Calculated properties

one Co atom on a free-standing h-BN sheet, one layer thick, with a 21.8° grain boundary built from 5-7 dislocation cores with N-N bonds, where it lands from above
functional: r²SCAN+rVV10
remark: this method missed its lab check
signed height from the midplane of the layer, positive above: 1.82 Å

single Sc atom on freestanding monolayer 1H-WSe$_2$ with a V_W defect, at the transition state for passing through
functional: r²SCAN+rVV10
signed height from the midplane of the layer, positive above: 2.43 Å
Sc Bader charge: 1.66 e
Hirshfeld magnetic moment of Sc: 0.08 Bohr magnetons
total magnetic moment: 3 Bohr magnetons
shortest Sc–Se distance d$_{min}$: 2.43 Å
deformation energy, E$_{def}$, of the 2D sheet: 0.97 eV

single H atom on a freestanding 1H-WS$_2$ monolayer with one S vacancy in the top surface, where it lands from below
functional: r²SCAN+rVV10
height above the sheet's mid-plane: -2.84 Å
Bader charge q on the H atom: 0.03 e
magnetic moment in the PAW sphere of H: 0.00 μB
shortest distance between the guest H and the S atoms of the sheet: 1.37 Å
maximum displacement d$_{max}$ of any atom in the sheet: 0.18 Å
total spin magnetic moment: 1 Bohr magnetons

one W atom on free-standing monolayer 1T-HfSe2 with one Se vacancy in the upper face, where it lands from below
functional: r²SCAN+rVV10
remark: this method missed its lab check
signed height from the midplane of the layer, positive above: -1.68 Å

individual Co atom on a free-standing 1H-MoTe$_2$ monolayer in which O occupies one Te site of the upper Te plane, where it lands from below
functional: r²SCAN+rVV10
remark: this method missed its lab check
signed height from the midplane of the layer, positive above: -2.74 Å

individual Rh atom on a free-standing 1H-MoS$_2$ monolayer in which O occupies one S site of the upper S plane, where it lands from above
functional: r²SCAN+rVV10
remark: this method missed its lab check
signed height from the midplane of the layer, positive above: 2.63 Å

one Sn atom on free-standing monolayer 1T-HfSe2 with one Se vacancy in the upper face, where it lands from below
functional: r²SCAN+rVV10
remark: this method missed its lab check
signed height from the midplane of the layer, positive above: -3.14 Å

individual Mg atom on a free-standing 1H-TaS$_2$ monolayer in which O occupies one S site of the upper S plane, where it lands from below
functional: rev-vdW-DF2
remark: the same calculation in r2SCAN+rVV10 missed its lab check
signed height from the midplane of the layer, positive above: -2.83 Å

individual Mn atom on a free-standing 1H-WSe$_2$ monolayer in which O occupies one Se site of the upper Se plane, where it lands from below
functional: r²SCAN+rVV10
remark: this method missed its lab check
signed height from the midplane of the layer, positive above: -3.44 Å

one Mn atom on free-standing monolayer 1H-TaS2 with one S vacancy in the upper face, at the transition state for passing through
functional: rev-vdW-DF2
signed height from the midplane of the layer, positive above: -0.32 Å
Mn Bader charge: 0.44 e
Hirshfeld magnetic moment of Mn: 1.11 Bohr magnetons
total magnetic moment: 1.46 Bohr magnetons
shortest Mn–S distance d$_{min}$: 2.21 Å
shortest Mn–Ta distance d$_{min}$: 2.34 Å

1T-HfS$_2$ monolayer, free-standing, with one top-side S point vacancy and one Ir atom, where it lands from below
functional: r²SCAN+rVV10
remark: this method missed its lab check
signed height from the midplane of the layer, positive above: -1.33 Å

one Mo atom on a suspended 1H-MoS$_2$ monolayer having a single upper-face S vacancy, with 6% biaxial tensile strain, where it lands from above
functional: r²SCAN+rVV10
remark: this method missed its lab check
signed height from the midplane of the layer, positive above: 1.73 Å